r2SCAN meta-GGA gives LuFe2Co (space group R-3m) a density of 9.72 g cm⁻³, an energy above the lowest-energy combination of other phases of 36 meV per atom, an atomization energy per atom of 4.73 eV atom⁻¹ and a D(EF) of 0.41 per eV per atom.
r2SCAN+rVV10 predicts that RuB4 (space group Pmmn) has a bulk modulus K of 285 GPa.
r2SCAN+rVV10 gives Gd3CuO6 (space group P-1) a cell volume per atom of 13.2 Å³/atom.
r2SCAN meta-GGA predicts that Lu4MnS7 (space group C2/m) has a cell volume per atom of 21.1 Å³/atom.
r2SCAN meta-GGA predicts that the (001) surface of Mg6GaSn2 (space group Immm) has a work function φ of 4.30 eV.
r2SCAN meta-GGA gives antiperovskite Sr3BiN a rigidity modulus of 40 GPa and a Young's modulus (Y) of 94 GPa.
r2SCAN meta-GGA gives TiPd5Si(113) surface (space group P4/mmm) a work function φ of 4.87 eV.
an optimally tuned hybrid (PBE-based) predicts that Li2Nb4O11 (space group C2/c) has a short-range HFX fraction αSR (tuned) of 22.0 % and a spatial spread of the Wannier orbital on which the hybrid functional is tuned of 1.18 Å².
r2SCAN meta-GGA predicts that Ti3W2MoB4 (space group Amm2) has a magnetization M of 0.00 μ_B/atom.
r2SCAN meta-GGA predicts that ordered W0.8Mo0.2(100) surface (space group I4/m) has a surface energy σ of 3.78 J/m^2.
r2SCAN meta-GGA gives NbTe5(041) surface (space group Cmcm) a work function φ of 4.42 eV.
r2SCAN meta-GGA predicts that ScCuAl (space group Amm2) has an average energy of a set of vacancies of 1.50 eV.
r2SCAN+rVV10 gives InAl2N3 (space group Cmc2_1) a bulk modulus K of 189 GPa.
r2SCAN meta-GGA predicts that the (21-31) surface of Fe6CoAl (space group R-3m) has a surface energy σ of 2.60 J/m^2.
HSE06 hybrid DFT gives SrSiO3 (space group P-1) a calculated band gap Eg of 6.27 eV.
r2SCAN meta-GGA predicts that Cs2Te4O9 (cesium tetratellurite) (space group I-42d) has a formation energy per atom of -1.33 eV atom⁻¹.
r2SCAN+rVV10 gives Hf2Ti3Ge4 (space group P2_1/c) a density of 8.78 g cm⁻³, an energy above the lowest-energy combination of other phases of -60 meV per atom, an atomization energy per atom of 5.78 eV atom⁻¹ and a D(EF) of 0.60 per eV per atom.
r2SCAN meta-GGA predicts that Ti4SiN2(10-11) surface (space group P6_3/mmc) has a work function φ of 3.61 eV.
r2SCAN+rVV10 gives Ti5Sn2N3(10-14) surface (space group R-3m) a work function φ of 3.68 eV.
r2SCAN+rVV10 predicts that PbSb2Te4 (space group R-3m) has a rigidity modulus of 21.9 GPa and a Young's modulus (Y) of 53.7 GPa.
Slack's formula on r2SCAN+rVV10's elastic constants gives CdGaSbTe (space group Pmn2_1) a Slack-model lattice thermal conductivity κL at 300 K of 2.3 W/mK.
r2SCAN meta-GGA predicts that a (021) slab of ZrGe2 (zirconium digermanide) (space group Cmcm) (remark: on (021), with the saddle 0.12 eV below the gas) has a r2SCAN activation energy for H2O dissociation from the gas phase of 0.00 eV.
r2SCAN meta-GGA predicts that Lu3SbO7 (space group Cmcm) has a density of 9.08 g cm⁻³, an energy above the lowest-energy combination of other phases of -27 meV per atom and an atomization energy per atom of 6.42 eV atom⁻¹.
r2SCAN meta-GGA gives ferroelectric strontium bismuth niobate a formation energy per atom of -2.50 eV atom⁻¹.
HSE06 hybrid DFT predicts that TmAuW2O8 (space group Pmmn) (no spin) has a cell volume per atom of 18.2 Å³/atom.
r2SCAN meta-GGA predicts that the (110) surface of L12 TiPd3 (space group Pm-3m) has a surface energy σ of 2.07 J/m^2.
r2SCAN meta-GGA predicts that the (010) surface of V2Te2O9 (space group Fdd2) has an ionization energy of 8.70 eV.
r2SCAN meta-GGA predicts that scheelite-type calcium molybdate (space group I4_1/a) has a magnetization M of 0.00 μ_B/atom.
r2SCAN meta-GGA predicts that the (110) surface of Sr2MgTeO6 (space group C2/m) has a surface energy σ of 1.36 J/m^2.
r2SCAN meta-GGA gives a dilute Cd solute in MoSi (space group P4/nmm) an E_sol(Cd_Si) of 2.54 eV, a heat of solution of cadmium on the silicon sublattice at the solubility limit of 2.54 eV and a Cd_Si defect relaxation volume ΔV_rel of 7.7 Å³.
the study of adsorption in BEEF-vdW (on RPBE's structures) predicts that TiNbC2(10-14) surface (space group R-3m) has a standard deviation of the hydrogen adsorption energy over the BEEF-vdW ensemble of 0.10 eV, a BEEF-vdW uncertainty in the adsorption energy of OH of 0.31 eV and a BEEF-vdW error estimate for the adsorption energy of H relative to that of OH of 0.35 eV.
RPBE predicts that ScZr2N2(103) surface (space group Immm) has a ΔE_H (RPBE) of -0.713 eV.